Simulation summary

| compound | symmetry | system | theory | E$_{surf}$ [J/m2] |
|---|---|---|---|---|
| Sc2PdAg | Fm-3m | (211) surface | r2SCAN meta-GGA | 1.37 |
| BiLiNa(101) | Pmmn | - | r²SCAN+rVV10 | 0.43 |
| Rh$_{3}$Y$_{2}$Ge(11-26) | R-3m | - | r2SCAN meta-GGA | 1.62 |
| antiperovskite PbCa$_{3}$O(110) | - | - | r2SCAN meta-GGA | 0.91 |
| In3Te2 | R-3m | (0001) surface | r²SCAN+rVV10 | 0.39 |
| Nb$_{3}$C$_{2}$(102) | Fddd | - | r2SCAN meta-GGA | 2.47 |
| Bi$_{2}$SbSe(0001) | R-3m | - | r²SCAN+rVV10 | 0.44 |
| InPd$_{2}$Sc$_{2}$(111) | P4$_{2}$/mnm | - | r2SCAN meta-GGA | 1.38 |